PBEsol run on Al2S3 in R-3c, -3% biaxial strain in the (0001) plane finished: elastic strain energy = 22.63 meV per atom, mean in-plane stress (negative in compression) = -7.185 GPa
MACE-MPA-0 (machine-learned potential) run on orthorhombic In2GaAlSb4 in Pmm2, -1% [010] uniaxial strain finished: elastic strain energy = 0.586 meV per atom, stress along the uniaxial loading direction (positive for tension) = -0.575 GPa
PET-MAD-S 1.6 (machine-learned potential) run on rhombohedral MgSiPAs in R3m, biaxially strained by +3% in the (0001) plane finished: elastic strain energy = 13.22 meV per atom, mean in-plane stress (negative in compression) = 3.005 GPa
PET-OMat-S (machine-learned potential) run on monoclinic Li2TaNbO6 in C2/m, +2.4% [100] uniaxial strain finished: elastic strain energy = 3.120 meV per atom, stress along the uniaxial loading direction (positive for tension) = 3.291 GPa
PET-OMat-S (machine-learned potential) run on In3GaAl2N6 in P3m1, +0.8% uniaxial strain along [11-20] finished: elastic strain energy = 0.566 meV per atom, stress along the uniaxial loading direction (positive for tension) = 1.623 GPa
PBEsol run on rock-salt MgS in Fm-3m, -0.5% uniaxial strain along [001] finished: elastic strain energy = 0.191 meV per atom, stress along the uniaxial loading direction (positive for tension) = -0.702 GPa
LDA run on fersmite (CaNb2O6), biaxially strained by +0.75% in the (001) plane finished: elastic strain energy = 0.533 meV per atom, mean in-plane stress (negative in compression) = 1.246 GPa
PET-OMat-S (machine-learned potential) run on L12 AgPt3, -1.5% [001] uniaxial strain finished: elastic strain energy = 1.005 meV per atom, stress along the uniaxial loading direction (positive for tension) = -1.309 GPa
PET-OMat-S (machine-learned potential) run on monoclinic NbWMo2 in P2/m, biaxially strained by -2% in the (001) plane finished: elastic strain energy = 14.58 meV per atom, mean in-plane stress (negative in compression) = -7.271 GPa
PET-OMat-S (machine-learned potential) run on rhombohedral Zn5S3Se2 in R3m, -2.4% [1-100] uniaxial strain finished: elastic strain energy = 3.224 meV per atom, stress along the uniaxial loading direction (positive for tension) = -1.978 GPa
PET-OMAD-S (machine-learned potential) run on monoclinic Cd3ZnSe4 in Pm, +0.8% [100] uniaxial strain finished: elastic strain energy = 0.359 meV per atom, stress along the uniaxial loading direction (positive for tension) = 0.557 GPa
PBEsol run on monoclinic Sn2HfGeSi2N8 in Cm, -1.6% [001] uniaxial strain finished: elastic strain energy = 3.133 meV per atom, stress along the uniaxial loading direction (positive for tension) = -5.681 GPa
PBEsol run on CdZnTe2 in P3m1, +3% biaxial strain in the (0001) plane finished: elastic strain energy = 13.38 meV per atom, mean in-plane stress (negative in compression) = 2.308 GPa
GFN1-xTB (tight binding) run on WZ InP, +1.5% [0001] uniaxial strain finished: elastic strain energy = 1.863 meV per atom, stress along the uniaxial loading direction (positive for tension) = 1.514 GPa
PBE run on orthorhombic HfTiO4 in Pmn21, sheared by +2.25% between the [001] and [010] axes finished: elastic strain energy = 0.512 meV per atom, τ_shear = 0.371 GPa
GFN1-xTB (tight binding) run on tetragonal Al5P4As in I-4, biaxially strained by -1% in the (001) plane finished: elastic strain energy = 1.361 meV per atom, mean in-plane stress (negative in compression) = -1.028 GPa